According to scalar-relativistic CCSD(T), a free pair of neutral hydrogen and vanadium atoms (lowest electronic state found, relative to the separate atoms) (remark: not checked against measurements) has an interaction energy (1.2 Å apart) of -0.049 eV and an interaction energy (1.3 Å apart) of -1.109 eV.
At the scalar-relativistic LDA level, a free pair of neutral rubidium and lead atoms (lowest electronic state found, relative to the separate atoms) (remark: not checked against measurements) shows an interaction energy (0.35 Å apart) of 10296.7 eV, an interaction energy (0.4 Å apart) of 7108.3 eV, an interaction energy (0.45 Å apart) of 4997.8 eV, an interaction energy (0.5 Å apart) of 3566.4 eV, an interaction energy (0.6 Å apart) of 1949.0 eV and an interaction energy (0.7 Å apart) of 1147.6 eV.
At the scalar-relativistic ωB97M-V level, a free pair of neutral sulfur and iodine atoms (lowest electronic state found, relative to the separate atoms) (remark: not checked against measurements) shows an interaction energy (0.6 Å apart) of 918.4 eV, an interaction energy (0.7 Å apart) of 553.5 eV, an interaction energy (0.8 Å apart) of 346.5 eV, an interaction energy (0.9 Å apart) of 227.9 eV, an interaction energy (1 Å apart) of 154.1 eV and an interaction energy (1.1 Å apart) of 105.4 eV.
According to scalar-relativistic r²SCAN, a free pair of neutral cobalt and tungsten atoms (lowest electronic state found, relative to the separate atoms) (remark: not checked against measurements; r2SCAN's free Co atom has a configuration that isn't the lowest in CCSD(T); lacks spin-orbit coupling, which matters here) has an interaction energy (1.6 Å apart) of 2.121 eV, an interaction energy (1.8 Å apart) of -0.930 eV and an interaction energy (2 Å apart) of -1.595 eV.
According to scalar-relativistic LDA, a free pair of neutral sulfur and strontium atoms (lowest electronic state found, relative to the separate atoms) (remark: not checked against measurements) has an interaction energy (1.8 Å apart) of 1.151 eV, an interaction energy (2 Å apart) of -2.534 eV and an interaction energy (2.2 Å apart) of -4.086 eV.
According to scalar-relativistic ωB97M-V, a free pair of neutral krypton and rhenium atoms (lowest electronic state found, relative to the separate atoms) (remark: not checked against measurements) has an interaction energy (0.8 Å apart) of 568.0 eV, an interaction energy (0.9 Å apart) of 354.3 eV and an interaction energy (1 Å apart) of 225.6 eV.
At the scalar-relativistic ωB97M-V level, a free pair of neutral arsenic and hafnium atoms (lowest electronic state found, relative to the separate atoms) (remark: not checked against measurements; lacks spin-orbit coupling, which matters here) shows an interaction energy (1 Å apart) of 184.3 eV, an interaction energy (1.1 Å apart) of 117.0 eV, an interaction energy (1.2 Å apart) of 75.00 eV, an interaction energy (1.3 Å apart) of 48.36 eV, an interaction energy (1.4 Å apart) of 31.24 eV and an interaction energy (1.5 Å apart) of 19.43 eV.
At the scalar-relativistic CCSD(T) level, a free pair of neutral helium and sulfur atoms (lowest electronic state found, relative to the separate atoms) (remark: not checked against measurements) shows an interaction energy (0.25 Å apart) of 536.5 eV, an interaction energy (0.3 Å apart) of 383.1 eV, an interaction energy (0.35 Å apart) of 281.6 eV, an interaction energy (0.4 Å apart) of 208.5 eV, an interaction energy (0.45 Å apart) of 154.7 eV and an interaction energy (0.5 Å apart) of 114.9 eV.
At the scalar-relativistic Hartree-Fock level, a free pair of neutral calcium and xenon atoms (lowest electronic state found, relative to the separate atoms) (remark: not checked against measurements) shows an interaction energy (0.6 Å apart) of 1066.0 eV, an interaction energy (0.7 Å apart) of 646.2 eV, an interaction energy (0.8 Å apart) of 421.4 eV, an interaction energy (0.9 Å apart) of 289.2 eV, an interaction energy (1 Å apart) of 204.2 eV and an interaction energy (1.1 Å apart) of 143.4 eV.
According to scalar-relativistic MP2, a free pair of neutral helium and bismuth atoms (lowest electronic state found, relative to the separate atoms) (remark: not checked against measurements; lacks spin-orbit coupling, which matters here) has an interaction energy (1.2 Å apart) of 13.22 eV, an interaction energy (1.3 Å apart) of 9.127 eV, an interaction energy (1.4 Å apart) of 6.491 eV, an interaction energy (1.5 Å apart) of 4.786 eV, an interaction energy (1.6 Å apart) of 3.681 eV and an interaction energy (1.8 Å apart) of 2.495 eV.
According to scalar-relativistic Hartree-Fock, a free pair of neutral beryllium and sulfur atoms (lowest electronic state found, relative to the separate atoms) (remark: not checked against measurements) has an interaction energy (0.3 Å apart) of 735.6 eV, an interaction energy (0.35 Å apart) of 519.5 eV, an interaction energy (0.4 Å apart) of 372.9 eV, an interaction energy (0.45 Å apart) of 272.5 eV, an interaction energy (0.5 Å apart) of 202.9 eV and an interaction energy (0.6 Å apart) of 119.5 eV.
At the scalar-relativistic MP2 level, a free pair of neutral ruthenium and cadmium atoms (lowest electronic state found, relative to the separate atoms) (remark: not checked against measurements) shows an interaction energy (1.5 Å apart) of 26.39 eV, an interaction energy (1.6 Å apart) of 17.46 eV, an interaction energy (1.8 Å apart) of 6.808 eV, an interaction energy (2 Å apart) of 2.113 eV, an interaction energy (2.2 Å apart) of 0.257 eV and an interaction energy (2.4 Å apart) of -0.297 eV.
According to scalar-relativistic PBE0, a free pair of neutral bromine and lead atoms (lowest electronic state found, relative to the separate atoms) (remark: not checked against measurements) has an interaction energy (0.35 Å apart) of 9816.2 eV, an interaction energy (0.4 Å apart) of 6786.1 eV, an interaction energy (0.45 Å apart) of 4785.7 eV, an interaction energy (0.5 Å apart) of 3410.3 eV, an interaction energy (0.6 Å apart) of 1842.8 eV and an interaction energy (0.7 Å apart) of 1077.3 eV.
According to scalar-relativistic CCSD(T), an isolated pair of neutral Ar and Au atoms (lowest electronic state found, relative to the separate atoms) (remark: not checked against measurements) has an interaction energy (0.45 Å apart) of 2720.2 eV, an interaction energy (0.5 Å apart) of 1973.1 eV, an interaction energy (0.6 Å apart) of 1111.1 eV, an interaction energy (0.7 Å apart) of 658.2 eV, an interaction energy (0.8 Å apart) of 394.0 eV and an interaction energy (0.9 Å apart) of 240.9 eV.
According to scalar-relativistic PBE0, a free pair of neutral silver and osmium atoms (lowest electronic state found, relative to the separate atoms) (remark: not checked against measurements; lacks spin-orbit coupling, which matters here) has an interaction energy (1.8 Å apart) of 6.980 eV, an interaction energy (2 Å apart) of 1.914 eV, an interaction energy (2.2 Å apart) of -0.297 eV and an interaction energy (2.4 Å apart) of -1.106 eV.
At the scalar-relativistic ωB97M-V level, a free pair of neutral germanium and iridium atoms (lowest electronic state found, relative to the separate atoms) (remark: not checked against measurements; lacks spin-orbit coupling, which matters here) shows an interaction energy (1.6 Å apart) of 6.800 eV, an interaction energy (1.8 Å apart) of -0.776 eV and an interaction energy (2 Å apart) of -3.518 eV.
According to scalar-relativistic Hartree-Fock, an isolated pair of neutral Li and Ru atoms (lowest electronic state found, relative to the separate atoms) (remark: not checked against measurements) has an interaction energy (0.35 Å apart) of 807.7 eV, an interaction energy (0.4 Å apart) of 569.7 eV, an interaction energy (0.45 Å apart) of 409.4 eV, an interaction energy (0.5 Å apart) of 300.3 eV, an interaction energy (0.6 Å apart) of 171.3 eV and an interaction energy (0.7 Å apart) of 103.6 eV.
According to scalar-relativistic Hartree-Fock, an isolated pair of neutral Cs atoms (lowest electronic state found, relative to the separate atoms) (remark: not checked against measurements) has an interaction energy (3.75 Å apart) of 0.527 eV and an interaction energy (4 Å apart) of 0.350 eV.
According to scalar-relativistic PBE0, an isolated pair of neutral Nb and Bi atoms (lowest electronic state found, relative to the separate atoms) (remark: not checked against measurements) has an interaction energy (0.9 Å apart) of 469.6 eV and an interaction energy (1 Å apart) of 299.7 eV.
According to scalar-relativistic PBE0, an isolated pair of neutral Al and Kr atoms (lowest electronic state found, relative to the separate atoms) (remark: not checked against measurements) has an interaction energy (0.5 Å apart) of 978.1 eV, an interaction energy (0.6 Å apart) of 562.5 eV, an interaction energy (0.7 Å apart) of 333.0 eV, an interaction energy (0.8 Å apart) of 210.4 eV, an interaction energy (0.9 Å apart) of 140.9 eV and an interaction energy (1 Å apart) of 97.88 eV.
At the scalar-relativistic PBE0 level, a free pair of neutral sodium and aluminum atoms (lowest electronic state found, relative to the separate atoms) (remark: not checked against measurements) shows an interaction energy (0.35 Å apart) of 962.1 eV, an interaction energy (0.4 Å apart) of 689.4 eV, an interaction energy (0.45 Å apart) of 513.5 eV, an interaction energy (0.5 Å apart) of 397.2 eV, an interaction energy (0.6 Å apart) of 260.8 eV and an interaction energy (0.7 Å apart) of 157.5 eV.
At the scalar-relativistic r²SCAN level, an isolated pair of neutral Mg and Tc atoms (lowest electronic state found, relative to the separate atoms) (remark: not checked against measurements; r2SCAN's free Tc atom has a configuration that isn't the lowest in CCSD(T)) shows an interaction energy (0.9 Å apart) of 143.5 eV, an interaction energy (1 Å apart) of 94.55 eV, an interaction energy (1.1 Å apart) of 61.82 eV, an interaction energy (1.2 Å apart) of 40.13 eV, an interaction energy (1.3 Å apart) of 26.40 eV and an interaction energy (1.4 Å apart) of 17.65 eV.
According to scalar-relativistic ωB97M-V, a free pair of neutral neon and mercury atoms (lowest electronic state found, relative to the separate atoms) (remark: not checked against measurements) has an interaction energy (0.6 Å apart) of 682.8 eV, an interaction energy (0.7 Å apart) of 402.1 eV, an interaction energy (0.8 Å apart) of 247.2 eV, an interaction energy (0.9 Å apart) of 156.8 eV, an interaction energy (1 Å apart) of 102.0 eV and an interaction energy (1.1 Å apart) of 67.00 eV.
According to scalar-relativistic PBE0, an isolated pair of neutral Cu and La atoms (lowest electronic state found, relative to the separate atoms) (remark: not checked against measurements) has an interaction energy (0.7 Å apart) of 731.1 eV, an interaction energy (0.8 Å apart) of 430.9 eV, an interaction energy (0.9 Å apart) of 254.1 eV, an interaction energy (1 Å apart) of 152.9 eV, an interaction energy (1.1 Å apart) of 94.44 eV and an interaction energy (1.2 Å apart) of 59.48 eV.